First-principles data

* W₂MoO₉ (Cmmm, No. 65), +1.5% axial strain in the [001] direction: DFT-PBEsol energy relative to the unstrained cell 5.698 meV/atom, uniaxial stress, positive in tension 7.921 GPa
* HfMoPb2S4 (P-6m2), +1.5% uniaxial strain along [1-100]: optB88-vdW volume 23.3 Å³/atom